Formula	Space group	Functional	Remark	Energy of mixing ΔE_mix (reference states: LaCdSi and CaCdSi, both in space group P63/mmc) [meV atom⁻¹]
CaLa3Cd4Si4	C2/m, No. 12	DFT (PBEsol)	doubtful: the cell and its end members may not have kept one structure	8.130